{"compound": "amorphous Zn2SiO4", "system": "reaction Zn-O + H2 → Zn-H + H-O of one molecule with one Zn-O bond, at one 2.07 Å bond picked as typical, with the attacked Zn bonded to 5 O, and the leaving O to 1 Si and 3 Zn at angles of 96°, 117° and 121° to the bond, with the molecule beside it, before it reacts", "method": "r²SCAN+rVV10", "remark": "a learned potential made the glass", "net Bader charge of the zinc atom under attack [e]": 1.37, "partial charge (Bader) on the leaving O [e]": -1.49, "partial charge (Bader) on the attacking H of the molecule [e]": 0.11, "Bader charge on the transferred H atom [e]": -0.12}